{"compound": "monoclinic AlGa2N2As", "space_group": "Cm, no. 8", "method": "DFT-PBEsol", "transverse wave speed cT in a polycrystalline solid [km/s]": 3.617, "elastic Debye temperature θD [K]": 496.5}
{"compound": "trigonal AuAg2Li3At6", "space_group": "P31m, no. 157", "method": "PET-MAD-S 1.6 (machine-learned potential)", "transverse wave speed cT in a polycrystalline solid [km/s]": 0.596, "elastic Debye temperature θD [K]": 60.33}